formula; system; method; remark; result
nitrided SiO2 on Si(110); "Si atom (bonded to 4 O at 1.59 to 1.62 Å; 6.0 Å into the amorphous SiO2 from the interface) in a stack"; HSE06 ΔSCF; "atoms' shifts narrowly missed their lab check; one small model of the interface; the frozen core made Si's shifts 12% too large in test molecules; includes this model's interface dipole"; E_B − ⟨E_B⟩ for Si 2p (average taken inside the Si layer) 3.83 eV
nitrided SiO2 layer on (11-20)-oriented 4H-SiC; "Si atom (bonded to 1 O at 1.65 Å, 1 N at 1.79 Å and 2 C at 1.80 to 1.92 Å; 1.8 Å from the defect's centre; 0.7 Å into the 4H-SiC from the interface) at a C dangling bond (backed by three Si) (charge -1; 0.7 Å into the 4H-SiC from the interface) in a stack"; PBEsol ΔSCF on HSE06 geometries; "atoms' shifts narrowly missed their lab check; one small model of the interface; the frozen core made Si's shifts 12% too large in test molecules"; "Si 2p chemical shift relative to the same atom in the absence of the defect -1.01 eV; Si 2p ΔBE, initial-state part (with defect minus without, same atom) -0.96 eV; Si 2p chemical shift due to final-state effects, relative to the same atom in the defect-free system -0.05 eV"